DFT results

a free-standing (111) film of 5 cation layers cut from cubic P-43m ZrO2, with 1 HF taken up on each face per 45 Å² cell / one-shot HSE06 on r2SCAN+rVV10 orbitals and geometries (remark: not checked against measurements) / E_rel of the parent crystal (reference: bulk monoclinic P21/c): 126.6 meV per cation
a free-standing (001) film of 6 cation layers cut from polar orthorhombic (Pca21) HfO2, polar axis c, 1×2 cell, with 1 × (F⁻ added on the positive face and O replaced by F on the negative face) per 52 Å² cell / HSE06 on r2SCAN+rVV10 geometries (remark: not checked against measurements) / E_rel of the parent crystal (reference: bulk monoclinic P21/c): 72.4 meV per cation / vacuum level (VL) offset of the +P face with respect to the −P face: -0.22 eV